Calculated properties

## Hf_Zn with added H near the a-HfO2/a-InGaZn4O7 interface, 2.1 Å from interface 1 on the amorphous InGaZn4O7 side
HSE06 hybrid DFT results
remark: one site in one model; not checked against measurements
binding energy relative to interstitial H 5.8 Å into amorphous InGaZn4O7, bound positive, Fermi level at the amorphous InGaZn4O7 valence band edge: 0.58 eV
EB, positive when bound, relative to interstitial H 5.8 Å deep in amorphous InGaZn4O7, EF = E_CBM of amorphous InGaZn4O7: 0.58 eV